Calculated properties

Within LAK with a full core hole on r2SCAN geometries, an O atom (neighbours Ga at 1.98 Å (which has 4 O), In at 2.13 Å (5 O), Zn at 2.16 Å (5 O), In at 2.20 Å (5 O); 2.27 Å from the defect) at an O vacancy (charge +2; the missing O was bonded to 1 In, 2 Ga and 1 Zn; nearest metals Ga at 2.3 Å, In at 2.4 Å, Ga at 2.5 Å, Ga at 2.8 Å and Zn at 2.9 Å) in InGaZnO₄ with an amorphous structure (1 eV line broadening, absolute energy scale set by the measured peak of ZnO) (remark: such values missed their lab check; a learned potential made the glass) is found to have a rising-edge energy at 0.25 Mb in the O K-edge absorption spectrum of 531.57 eV, a centre of gravity of the oxygen K-edge X-ray absorption spectrum over 528–548 eV of 538.80 eV, a location of the 1st of 3 maxima in the O K-edge absorption cross-section of 533.1 eV, an energy of the 2nd of 3 maxima in the oxygen K-edge X-ray absorption spectrum of 538.9 eV and a position of the 3rd of 3 oxygen K-edge X-ray absorption peaks of 545.3 eV.